First-principles data

We ran r²SCAN+rVV10 on one Y atom on free-standing monolayer 1H-WS2 with one S vacancy in the upper face (where it lands from below) and found that its q_Bader(Y) is 1.35 e, its local magnetic moment on the Y atom from Hirshfeld partitioning is 1.01 μ_B, its total spin moment of the cell is 3 μ_B, its shortest Y–S interatomic distance is 2.59 Å and its shortest Y–W interatomic distance is 3.37 Å.
We ran DFT (r2SCAN) on the H interstitial in cubic yttrium oxide (charge +1, atom: Y with 6 O at 2.17 to 2.68 Å, 3.7 Å from the defect) and found that its net Bader charge on Y in the ground state is 2.20 e and its change in Y Bader charge relative to the perfect crystal is 0.00 e.